Computed values

CuLiF3 [Cc] by r²SCAN -> formation energy from the elements -2.35 eV/atom
CrAgNa2Cl6 [P2_1/c] by r²SCAN+U -> formation energy from the elements -1.52 eV/atom
NaCeMnWO6 [R3m] by r²SCAN+U -> formation energy from the elements -2.56 eV/atom
ZrInFeS3 [Cmcm] by r²SCAN -> formation energy from the elements -1.06 eV/atom
ZrPdSb2 [P4/nmm] by r²SCAN -> formation energy from the elements -0.60 eV/atom
ordered W0.75Mo0.25TeSe [P3m1] by r²SCAN+rVV10 -> formation energy from the elements -0.37 eV/atom
Sc3MnS6 [R3] by r²SCAN -> formation energy from the elements -1.79 eV/atom
Cu4Se3 [Fd-3m] by r²SCAN -> formation energy from the elements -0.11 eV/atom
GaIr2Ni5Si2 [P4/mbm] by r²SCAN -> formation energy from the elements -0.38 eV/atom
NiPt9Al2 [P4/mmm] by r²SCAN -> formation energy from the elements -0.49 eV/atom
Li3TbSc2Se6 [C2/m] by r²SCAN -> formation energy from the elements -1.87 eV/atom
AlHg2CsSe4 [I222] by r²SCAN+rVV10 -> formation energy from the elements -0.79 eV/atom
C18H15NO6 [P-1] by r²SCAN+rVV10 -> formation energy from the elements -0.09 eV/atom
Cu2Y5Te [I4/mcm] by r²SCAN -> formation energy from the elements -0.51 eV/atom
Sn2Au6Sr [P4/mmm] by r²SCAN -> formation energy from the elements -0.29 eV/atom
WMnMgO6 [P4_2nm] by r²SCAN+U -> formation energy from the elements -2.29 eV/atom